DFT results

1. BiMnO3 (bismuth manganese trioxide) in R3c, rhombohedral: PBEsol D_calc 8.645 g/cm³, average nearest-neighbour interatomic distance 2.045 Å, lattice parameter a 5.522 Å, unit cell dimension c 13.61 Å, average nearest-neighbor distance around Mn (CN = 6) 1.996 Å [measured: BiMnO3 (perovskite): density 8.43 g/cm³ (from unit-cell volume)]